r²SCAN run on BaPd3Rh4O12 [Im-3] finished: cell volume per atom = 11.0 Å³/atom
r²SCAN run on SrCu2F8 [I-4] finished: cell volume per atom = 13.0 Å³/atom